ζ-Ta$_4$C$_3$ | r2SCAN | density: 14.68 g/cm³ | energy above competing phases: -3 meV/atom | cohesive energy: 8.53 eV/atom | states at Fermi level: 0.20 per eV per atom
ZrBeC in No. 194 | r2SCAN | density: 5.98 g/cm³ | cohesive energy: 6.35 eV/atom | states at Fermi level: 0.111 per eV per atom